First-principles data

Cs2RbYCl6 [Fm-3m] by r2SCAN → high-frequency dielectric constant 2.47
F3 H2 N1 Zn2 [P21/m, monoclinic] by r2SCAN → high-frequency dielectric constant 2.48
ilmenite MgTiO3 by r2SCAN → high-frequency dielectric constant 4.38, min ω_opt(Γ) 227 cm-1, highest Γ-point phonon frequency including LO–TO splitting 815 cm-1
C2 N4 Si1 [P-4, tetragonal] by r2SCAN → high-frequency dielectric constant 2.59
Cs1 F3 Sn1 [R3c, rhombohedral] by r2SCAN → high-frequency dielectric constant 2.56, min ω_opt(Γ) 54 cm-1, highest Γ-point phonon frequency including LO–TO splitting 479 cm-1, mean polar phonon frequency 96 cm-1
Br1 O2 Ta1 [Cmcm, orthorhombic] by r2SCAN → high-frequency dielectric constant 5.11
P4 Pd1 Pt1 [P21/c, monoclinic] by r2SCAN → high-frequency dielectric constant 21.75
B1 La1 Mo1 O6 [P21, monoclinic] by HSE06 → high-frequency dielectric constant 3.64, min ω_opt(Γ) 61 cm-1, highest Γ-point phonon frequency including LO–TO splitting 1474 cm-1